Simulation summary

GGA-PBE gives Na2LuIO6 (space group Pc) a mass density of 5.60 g/cm³ and a cohesive energy (E_coh) of 4.26 eV atom⁻¹.

r2SCAN+rVV10 gives CsAgCdS2 (space group Cmme) a mass density of 5.02 g/cm³ and a cohesive energy (E_coh) of 3.14 eV atom⁻¹.

r²SCAN gives B1 calcium monosulfide a mass density of 2.59 g/cm³ and a cohesive energy (E_coh) of 4.98 eV atom⁻¹. In the lab, it shows a density of 2.59 g/cm³ (oldhamite, cubic) and a cohesive energy of 224.1 kcal/mol (experimental atomization energy per formula unit).

r2SCAN+rVV10 predicts that Lu4FeI4 (space group Ibam) has a mass density of 6.90 g/cm³, a signed distance to the hull of all other phases (positive above) of 8 meV per atom and a cohesive energy (E_coh) of 4.16 eV atom⁻¹.

r²SCAN gives Na2Al2As2O (space group P-6m2) (no spin) a mass density of 3.25 g/cm³ and a cohesive energy (E_coh) of 3.79 eV atom⁻¹.

r²SCAN predicts that quartz-type germanium(IV) oxide has a mass density of 4.26 g/cm³, a signed distance to the hull of all other phases (positive above) of 58 meV per atom and a cohesive energy (E_coh) of 4.95 eV atom⁻¹. In experiments on it, the density is 4.2797 g/cm³ (α-quartz type, 299 K, X-ray density) and the cohesive energy is 4.9094 eV per atom (hexagonal, 0 K).

r²SCAN predicts that KMn2PS (space group I4mm) has a mass density of 3.22 g/cm³ and a cohesive energy (E_coh) of 3.70 eV atom⁻¹.

r2SCAN+U+rVV10 gives RbNaMn2O4 (space group Pmmn) a mass density of 4.72 g/cm³ and a signed distance to the hull of all other phases (positive above) of 47 meV per atom.

r²SCAN gives LiCaBO3 (space group P-6) a mass density of 2.65 g/cm³, a signed distance to the hull of all other phases (positive above) of 19 meV per atom and a cohesive energy (E_coh) of 5.92 eV atom⁻¹.

GGA-PBE gives Mg2In5Ga (space group P4mm) a mass density of 5.84 g/cm³, a signed distance to the hull of all other phases (positive above) of 21 meV per atom, a cohesive energy (E_coh) of 2.19 eV atom⁻¹ and a DOS at the Fermi level of 0.46 per eV per atom.

r2SCAN+rVV10 gives Fe3(H2PO4)(PO4)(OH)5·H2O (space group Cm) a mass density of 3.00 g/cm³, a signed distance to the hull of all other phases (positive above) of 40 meV per atom and a cohesive energy (E_coh) of 4.52 eV atom⁻¹.

GGA-PBE gives scheelite-type CaZnF4 a mass density of 3.76 g/cm³, a signed distance to the hull of all other phases (positive above) of 2 meV per atom and a cohesive energy (E_coh) of 4.38 eV atom⁻¹.

r²SCAN predicts that MgCoGe (space group P4/nmm) (nonmagnetic calculation) has a mass density of 5.69 g/cm³, a cohesive energy (E_coh) of 3.65 eV atom⁻¹ and a DOS at the Fermi level of 0.427 per eV per atom.

r2SCAN+rVV10 gives YMoIBr5 (space group F222) a mass density of 3.46 g/cm³, a signed distance to the hull of all other phases (positive above) of 61 meV per atom and a cohesive energy (E_coh) of 3.72 eV atom⁻¹.

r2SCAN+D4 predicts that NH4SiBr3 (space group R3c) has a mass density of 2.71 g/cm³ and a signed distance to the hull of all other phases (positive above) of 121 meV per atom.

GGA-PBE gives Rb2LiAlSb2 (space group Ibam) a mass density of 3.75 g/cm³, a signed distance to the hull of all other phases (positive above) of -99 meV per atom and a cohesive energy (E_coh) of 2.51 eV atom⁻¹.

r2SCAN+rVV10 gives Y2SiBr2 (space group R-3m) a mass density of 4.26 g/cm³, a signed distance to the hull of all other phases (positive above) of -28 meV per atom and a cohesive energy (E_coh) of 4.90 eV atom⁻¹.

GGA-PBE gives Ti2B2N (space group R-3m) a mass density of 4.84 g/cm³, a signed distance to the hull of all other phases (positive above) of 66 meV per atom, a cohesive energy (E_coh) of 6.93 eV atom⁻¹ and a DOS at the Fermi level of 0.38 per eV per atom.

r2SCAN+U gives SrCaMn2O4 (space group R-3m) a mass density of 4.80 g/cm³ and a signed distance to the hull of all other phases (positive above) of 72 meV per atom.

r²SCAN gives PtAu7In2 (space group Amm2) (nonmagnetic calculation) a mass density of 16.75 g/cm³ and a DOS at the Fermi level of 0.278 per eV per atom.

r2SCAN+rVV10 predicts that Cs2Co2O5 (space group Cccm) has a mass density of 4.44 g/cm³, a signed distance to the hull of all other phases (positive above) of 115 meV per atom and a cohesive energy (E_coh) of 4.21 eV atom⁻¹.

r²SCAN gives Sc6RuOsAl (space group Immm) a mass density of 5.20 g/cm³, a cohesive energy (E_coh) of 5.08 eV atom⁻¹ and a DOS at the Fermi level of 0.73 per eV per atom.

r²SCAN gives K3LiCr2O8 (space group P-3m1) a mass density of 2.88 g/cm³, a signed distance to the hull of all other phases (positive above) of 7 meV per atom and a cohesive energy (E_coh) of 4.56 eV atom⁻¹.

r2SCAN+U gives ε-oxovanadium(V) phosphate (space group Cc) a mass density of 3.29 g/cm³ and a signed distance to the hull of all other phases (positive above) of -64 meV per atom.

r²SCAN gives Li2RhAg (space group Fm-3m) a mass density of 7.02 g/cm³, a signed distance to the hull of all other phases (positive above) of 123 meV per atom, a cohesive energy (E_coh) of 2.92 eV atom⁻¹ and a DOS at the Fermi level of 0.43 per eV per atom.

r²SCAN gives SrAlSbTe4 (space group Imma) a mass density of 4.98 g/cm³ and a cohesive energy (E_coh) of 3.11 eV atom⁻¹.

GGA-PBE predicts that TiTaP (space group Pnma) has a mass density of 9.25 g/cm³, a signed distance to the hull of all other phases (positive above) of 5 meV per atom, a cohesive energy (E_coh) of 6.56 eV atom⁻¹ and a DOS at the Fermi level of 0.53 per eV per atom.

r2SCAN+rVV10 gives NaCuPdBr6 (space group R3) a mass density of 4.89 g/cm³, a signed distance to the hull of all other phases (positive above) of 52 meV per atom and a cohesive energy (E_coh) of 2.70 eV atom⁻¹.

GGA-PBE gives Sc3CoC4H (space group Immm) a mass density of 4.48 g/cm³, a signed distance to the hull of all other phases (positive above) of 11 meV per atom, a cohesive energy (E_coh) of 6.12 eV atom⁻¹ and a DOS at the Fermi level of 0.24 per eV per atom.

r2SCAN+U predicts that KCuCoF6 (space group P4/nmm) has a mass density of 3.72 g/cm³ and a signed distance to the hull of all other phases (positive above) of 26 meV per atom.

r2SCAN+rVV10 gives TlPb2BiO4 (space group P4/nmm) a mass density of 7.00 g/cm³, a signed distance to the hull of all other phases (positive above) of 75 meV per atom and a cohesive energy (E_coh) of 3.93 eV atom⁻¹.

LDA gives LaCuP (space group P-6m2) a mass density of 6.83 g/cm³ and a DOS at the Fermi level of 1.00 per eV per atom.